Q: What does rev-vdW-DF2 give for a single H atom bound to the Ru(0001) slab already carrying 2.5 C2H5C5H4 fragments per nm² (in-plane cell area 1.59 nm²)?
A: The shortest bond from adsorbate H to surface Ru is 1.89 Å.